Simulation summary

compound  case  method  remark  absolute IR intensity A per cell (E ∥ surface, both directions summed) [km/mol]
α-cristobalite SiO2(101) with 4.9 single silanols per nm²  band of the rock of CH3 bonded to Si (the highest in wavenumber of 3 such; 3 modes per cell) at the reacting site before the step O-SiMe3* + Al2Me6 → O-Al2Me5* + SiMe4 (earlier: SiMe3(NMe2) binds at O-H and loses NMe2 as HNMe2), 1.6 nm² cell  DFT (PBEsol)  not checked against measurements; rough, from few k-points  350